crystal & space group & method & remark & result \\
\hline
Mo5Ru2 & C2/m & r2SCAN meta-GGA & - & avg. NN distance at the Ru site (12 neighbors) 2.742 Å \\
CsAsS$_{3}$ & Immm & r2SCAN meta-GGA & doubtful & directionally averaged hole effective mass (harmonic mean) 1.348 m0 \\